| crystal | system | functional | remark | splitting of the top two valence bands at K [meV] | mean electrostatic potential at the upper layer's atoms minus the lower's [mV] |
|---|---|---|---|---|---|
| a bilayer of WSSe (Se-W-S from the bottom) on WSSe (S-W-Se from the bottom) in AbA BcB stacking | at +2% biaxial strain, sites lettered from the bottom, anions in capitals | HSE06 on r2SCAN+rVV10 geometries | not checked against measurements | 48 | -39.2 |